First-principles data

We ran r2SCAN on PtHfSi (F4̄3m, cubic) and found that its lowest zone-centre optic mode frequency (negative when imaginary) is 183.5 cm⁻¹.

When Ti₈CN (Fm3̄m, cubic) is calculated with PET-MAD-S 1.6 (machine-learned potential), the isotropic aggregate V_S is 3.706 km/s and the Θ_D (elastic) is 504.3 K.

We ran PBEsol on NiBa₃O₄ (R3̄c, rhombohedral) (+1.2% strain applied along the [112̄0] axis) and found that its V/N is 18 Å3/atom.

When MgZnTe2 (I-42d) is calculated with SG4, the V/N is 30 Å3/atom.

We ran PBEsol on CsBrF₂ (Pnnm, orthorhombic) (+1% (010) biaxial strain) (remark: without LO-TO splitting) and found that its ω_max(Γ) is 450 cm⁻¹.

We ran HISS on InBiSb₂Te₆ (Imm2, orthorhombic) and found that its calculated E_g is 0.0 eV.

When ordered Ga₀.₈Al₀.₂P₀.₈As₀.₂ (Imm2, orthorhombic) (-1.6% (010) biaxial strain) is calculated with PBEsol, the lowest zone-centre optic mode frequency (negative when imaginary) is 66.72 cm⁻¹.

We ran r2SCAN on SnNbZr (I4/mmm, tetragonal) (+2% (110) biaxial strain) and found that its cell length a is 4.071 Å, its c-axis length is 15.88 Å, its mass per unit volume is 7.645 g/cm3, its average nearest-neighbour interatomic distance is 2.883 Å, its minimum first-shell distance around Sn is 2.905 Å and its distance from tin to the furthest atom in its first coordination sphere is 3.018 Å.